Calculated properties

crystal; symmetry; case; theory; remark; ballistic electrical conductance per unit width with a rigid -0.2 eV shift of the Fermi level [G₀/nm]; ballistic electrical conductance per unit width with a rigid -0.1 eV shift of the Fermi level [G₀/nm]; ballistic electrical conductance per unit width with a rigid +0.1 eV shift of the Fermi level [G₀/nm]; ballistic electrical conductance per unit width with a rigid +0.2 eV shift of the Fermi level [G₀/nm]
NiSi2; Fm-3m; free-standing 0.62 nm thick (111) film, 6 atomic layers, both faces Si-terminated and cut 0.78 Å above the next Ni layer, with 8 N atoms/nm² adsorbed in an ordered layer on the top face, 300 K, current along [1-21]; PBEsol on rescaled r2SCAN geometries; not checked against measurements; 5.14; 4.67; 4.30; 4.12